DFT results

orthorhombic ordered Ga₀.₅Al₀.₅P₀.₂₅As₀.₇₅ [Fmm2] (+0.75% biaxial strain in the (001) plane) was studied in r2SCAN+D4 (remark: without LO-TO splitting), where its highest zone-center phonon frequency equals 418 cm⁻¹.

Within r2SCAN meta-GGA, Ba4N2HI [R-3m] (+1.5% uniaxial strain along [0001]) (remark: without LO-TO splitting) is found to have a highest zone-center phonon frequency of 698 cm⁻¹.